Calculated properties

RbSrCl2Br [P4/mbm, no. 127] by GW (G₀W₀@r2SCAN) => computed band gap Eg 7.2 eV
Ti3AsSe3 [P63/m] by rMS-RPBEl => computed band gap Eg 0.0 eV